We ran PBEsol+DMFT on PtNi₇ in Fm3̄m, cubic and found that its max. long-lived d moment (PM state) is 0.477 μB, its largest unscreened (instantaneous) d-shell local moment is 1.047 μB and its QP mass enhancement is 2.311.
When chromium ditelluride (CrTe₂) in Pa3̄, cubic is calculated with PBEsol+DMFT, the max. long-lived d moment (PM state) is 3.862 μB and the largest unscreened (instantaneous) d-shell local moment is 4.022 μB.
We ran PBEsol+DMFT on Ru₂Cu in I4/mmm, tetragonal (constrained to the Ru₂Pt lattice) and found that its max. long-lived d moment (PM state) is 0.165 μB, its largest unscreened (instantaneous) d-shell local moment is 1.614 μB and its QP mass enhancement is 1.242.
When LaTiN2 in P4/mmm is calculated with PBEsol+DMFT, the max. long-lived d moment (PM state) is 0.110 μB, the largest unscreened (instantaneous) d-shell local moment is 1.378 μB and the QP mass enhancement is 1.104.
We ran PBEsol+DMFT on titanium orthosilicate (TiSiO₄) in I4̄, tetragonal ((001) biaxial strain, ε = -1.5%) and found that its max. long-lived d moment (PM state) is 0.000 μB and its largest unscreened (instantaneous) d-shell local moment is 1.203 μB.
We ran PBEsol+DMFT on FeCr2S4 in C2/m (-2.4% biaxial strain in the (001) plane, other dimensions held) and found that its max. long-lived d moment (PM state) is 0.497 μB, its largest unscreened (instantaneous) d-shell local moment is 2.004 μB and its QP mass enhancement is 1.529.
When RuAl₃ in Pm3̄n, cubic is calculated with PBEsol+DMFT, the max. long-lived d moment (PM state) is 0.062 μB, the largest unscreened (instantaneous) d-shell local moment is 1.404 μB and the QP mass enhancement is 1.072.
We ran PBEsol+DMFT on ZrRuNiIn in F-43m and found that its max. long-lived d moment (PM state) is 0.126 μB, its largest unscreened (instantaneous) d-shell local moment is 1.460 μB and its QP mass enhancement is 1.259.
When MnIrCoGe in F4̄3m, cubic (at 3 GPa) is calculated with PBEsol+DMFT, the max. long-lived d moment (PM state) is 3.571 μB and the largest unscreened (instantaneous) d-shell local moment is 3.726 μB.
We ran PBEsol+DMFT on Y3FeZn2 in P4/mmm and found that its max. long-lived d moment (PM state) is 1.047 μB, its largest unscreened (instantaneous) d-shell local moment is 1.966 μB and its QP mass enhancement is 1.500.
When chromium monogermanide (CrGe) in P2₁3, cubic ((001) biaxial strain, ε∥ = +1.5%, ε⊥ = 0) is calculated with PBEsol+DMFT, the max. long-lived d moment (PM state) is 1.502 μB, the largest unscreened (instantaneous) d-shell local moment is 2.513 μB and the QP mass enhancement is 2.981.
We ran PBEsol+DMFT on VNi₅ in P6̄2m, hexagonal and found that its max. long-lived d moment (PM state) is 0.281 μB, its largest unscreened (instantaneous) d-shell local moment is 1.921 μB and its QP mass enhancement is 1.535.
When IrRhAl₂ in Fm3̄m, cubic is calculated with PBEsol+DMFT, the max. long-lived d moment (PM state) is 0.042 μB, the largest unscreened (instantaneous) d-shell local moment is 1.129 μB and the QP mass enhancement is 1.054.
When MnFeAs₄ in P2/m, monoclinic is calculated with PBEsol+DMFT, the max. long-lived d moment (PM state) is 1.291 μB, the largest unscreened (instantaneous) d-shell local moment is 2.196 μB and the QP mass enhancement is 2.589.
We ran PBEsol+DMFT on MgNiO2 in Pmmm and found that its max. long-lived d moment (PM state) is 1.874 μB and its largest unscreened (instantaneous) d-shell local moment is 1.905 μB.
When Mo₂RuAl₃ in P6₃/mmc, hexagonal (constrained to the Nb₂RuAl₃ lattice) is calculated with PBEsol+DMFT, the max. long-lived d moment (PM state) is 0.133 μB, the largest unscreened (instantaneous) d-shell local moment is 1.818 μB and the QP mass enhancement is 1.129.
When SrNiZnGa in R3m, rhombohedral is calculated with PBEsol+DMFT, the max. long-lived d moment (PM state) is 0.057 μB, the largest unscreened (instantaneous) d-shell local moment is 0.914 μB and the QP mass enhancement is 1.116.
When CrTaF₆ in Fm3̄m, cubic is calculated with PBEsol+DMFT, the max. long-lived d moment (PM state) is 4.904 μB and the largest unscreened (instantaneous) d-shell local moment is 4.914 μB.
We ran PBEsol+DMFT on TaMoPt6 in P-6m2 and found that its max. long-lived d moment (PM state) is 0.239 μB, its largest unscreened (instantaneous) d-shell local moment is 1.804 μB and its QP mass enhancement is 1.087.
When ZrTiW₂N₂ in Amm2, orthorhombic is calculated with PBEsol+DMFT, the max. long-lived d moment (PM state) is 0.101 μB, the largest unscreened (instantaneous) d-shell local moment is 1.494 μB and the QP mass enhancement is 1.039.
When RuIr₃ in I4/mmm, tetragonal is calculated with PBEsol+DMFT, the max. long-lived d moment (PM state) is 0.108 μB, the largest unscreened (instantaneous) d-shell local moment is 1.564 μB and the QP mass enhancement is 1.059.
When MoCo₂ in Immm, orthorhombic ((001) biaxial strain, ε∥ = +3%, ε⊥ = 0) is calculated with PBEsol+DMFT, the max. long-lived d moment (PM state) is 0.491 μB, the largest unscreened (instantaneous) d-shell local moment is 1.789 μB and the QP mass enhancement is 1.802.
When Ta5V in Cmmm (+0.75% biaxial strain in the (010) plane) is calculated with PBEsol+DMFT, the max. long-lived d moment (PM state) is 0.557 μB, the largest unscreened (instantaneous) d-shell local moment is 1.941 μB and the QP mass enhancement is 1.141.
When molybdenum tetraphosphide (MoP₄) in C2/m, monoclinic is calculated with PBEsol+DMFT, the max. long-lived d moment (PM state) is 0.135 μB, the largest unscreened (instantaneous) d-shell local moment is 1.672 μB and the QP mass enhancement is 1.085.